First-principles data

alpha-arsenic selenide, W(As) center, 4e site, 3-fold Se coordination, ⟨d⟩ = 2.43 Å by HSE06 (remark: a lower state may be missing; a charge may not be stable) => ZPL of the conduction-band-to-defect transition (initial charge state +1) 1.32 eV, E_rel (e⁻ capture at q = +1) 0.84 eV, classical nonradiative multiphonon (NMP) barrier for electron capture in charge state +1 0.07 eV
ordered Ga0.75Al0.25P in P-43m, B(P) center, chemically ordered alloy by r2SCAN with HSE06 band edges => ZPL of the conduction-band-to-defect transition (initial charge state -1) 1.42 eV, E_rel (e⁻ capture at q = -1) 0.26 eV, average phonon energy ⟨ħω⟩ for electron trapping at a defect of charge -1 49 meV, lower bound on the Huang–Rhys factor S for electron capture in charge state -1 5.3, classical nonradiative multiphonon (NMP) barrier for electron capture in charge state -1 1.31 eV, luminescence band width at room temperature for capture of an electron by the defect with charge -1 0.31 eV
zinc orthostannate in P4122, W(Sn) center by DD-RSH-CAM => ZPL energy for hole capture by the +1 charge state 3.58 eV, structural relaxation energy after a defect of charge +1 captures a hole 1.14 eV, ⟨ħω⟩ (h⁺ capture, initial q = +1) 76 meV, lower-bound Huang-Rhys factor for capture of a hole by the defect with charge +1 15.1, classical barrier ΔEb for non-radiative hole capture in the +1 charge state 1.30 eV, photoluminescence peak energy for radiative recombination of a valence-band hole with the defect in charge state +1 2.43 eV
HfO2 in P42/nmc, Li on Hf's site by DD-RSH-CAM (remark: not converged with the cell's size) => ZPL of the conduction-band-to-defect transition (initial charge state +2) 5.82 eV, E_rel (e⁻ capture at q = +2) 2.79 eV, Eem (radiative e⁻ capture, initial charge +2) 3.02 eV, luminescence band width at room temperature for capture of an electron by the defect with charge +2 1.14 eV
YAG (YAG) in Ia-3d, Cd(Y) center by DD-RSH-CAM (remark: this method missed its lab check on levels) => ZPL of the conduction-band-to-defect transition (initial charge state 0) 5.88 eV, E_rel (e⁻ capture at q = 0) 1.51 eV, average phonon energy ⟨ħω⟩ for electron trapping at a defect of charge 0 65 meV, lower bound on the Huang–Rhys factor S for electron capture in charge state 0 23.2, classical nonradiative multiphonon (NMP) barrier for electron capture in charge state 0 3.15 eV, Eem (radiative e⁻ capture, initial charge 0) 4.37 eV
ferroelectric lithium tantalate, Nb(Li) center by r2SCAN with HSE06 band edges (remark: an unsure finite-size correction) => ZPL energy for hole capture by the +3 charge state 3.86 eV, structural relaxation energy after a defect of charge +3 captures a hole 1.16 eV, ⟨ħω⟩ (h⁺ capture, initial q = +3) 72 meV, lower-bound Huang-Rhys factor for capture of a hole by the defect with charge +3 16.1, classical barrier ΔEb for non-radiative hole capture in the +3 charge state 1.56 eV, FWHM at room temperature of the luminescence from hole capture by a centre of charge +3 0.73 eV
c-boron nitride, Ta(i) center by r2SCAN with HSE06 band edges (remark: a lower state may be missing; an unsure finite-size correction; the guest may have taken a host atom's site) => ZPL of the conduction-band-to-defect transition (initial charge state +3) 3.51 eV, E_rel (e⁻ capture at q = +3) 0.45 eV, average phonon energy ⟨ħω⟩ for electron trapping at a defect of charge +3 132 meV, lower bound on the Huang–Rhys factor S for electron capture in charge state +3 3.4, classical nonradiative multiphonon (NMP) barrier for electron capture in charge state +3 5.19 eV, luminescence band width at room temperature for capture of an electron by the defect with charge +3 0.58 eV
MgZnSe2 in P-4m2, interstitial Cr, an ordered alloy by r2SCAN+rVV10 with HSE06 band edges (remark: a lower state may be missing) => ZPL of the conduction-band-to-defect transition (initial charge state +2) 2.14 eV, E_rel (e⁻ capture at q = +2) 0.67 eV, luminescence band width at room temperature for capture of an electron by the defect with charge +2 0.45 eV
2H-MoSe2 in P63/mmc, Ce on Mo's site by DD-RSH-CAM (remark: not checked against measurements) => ZPL of the conduction-band-to-defect transition (initial charge state -1) 0.72 eV, E_rel (e⁻ capture at q = -1) 0.06 eV, Eem (radiative e⁻ capture, initial charge -1) 0.66 eV, luminescence band width at room temperature for capture of an electron by the defect with charge -1 0.13 eV
2H-molybdenum ditelluride, Gd(Mo) center by DD-RSH-CAM (remark: the carriers may be the host's own; this method missed its lab check on levels) => ZPL of the conduction-band-to-defect transition (initial charge state 0) 0.76 eV, E_rel (e⁻ capture at q = 0) 0.09 eV, average phonon energy ⟨ħω⟩ for electron trapping at a defect of charge 0 17 meV, lower bound on the Huang–Rhys factor S for electron capture in charge state 0 5.2, classical nonradiative multiphonon (NMP) barrier for electron capture in charge state 0 1.28 eV, Eem (radiative e⁻ capture, initial charge 0) 0.68 eV
ordered Ga0.125Al0.875N in Cm, Sr(Ga) center, chemically ordered alloy by HSE06 (remark: a lower state may be missing; not checked against measurements) => ZPL of the conduction-band-to-defect transition (initial charge state 0) 3.88 eV, E_rel (e⁻ capture at q = 0) 0.82 eV, average phonon energy ⟨ħω⟩ for electron trapping at a defect of charge 0 73 meV, lower bound on the Huang–Rhys factor S for electron capture in charge state 0 11.2, classical nonradiative multiphonon (NMP) barrier for electron capture in charge state 0 2.86 eV, Eem (radiative e⁻ capture, initial charge 0) 3.06 eV
ordered Hf0.5Zr0.5O2 in Cmmm, Ce(Hf) center by HSE06 (remark: not checked against measurements) => ZPL energy for hole capture by the -1 charge state 3.35 eV, structural relaxation energy after a defect of charge -1 captures a hole 1.14 eV, ⟨ħω⟩ (h⁺ capture, initial q = -1) 79 meV, lower-bound Huang-Rhys factor for capture of a hole by the defect with charge -1 14.4, classical barrier ΔEb for non-radiative hole capture in the -1 charge state 1.08 eV, photoluminescence peak energy for radiative recombination of a valence-band hole with the defect in charge state -1 2.21 eV